First-principles data

## (100)-oriented Sc2Ta3Ge4 surface (P21/c)
r²SCAN results
remark: on (100), O next to Sc, H to Ge and Sc
ΔE‡_diss(H2O*, r²SCAN): 0.16 eV
r2SCAN transition-state energy for H2O dissociation: -1.106 eV
EFS(H2O dissociation, adjacent fragments, r²SCAN): -2.35 eV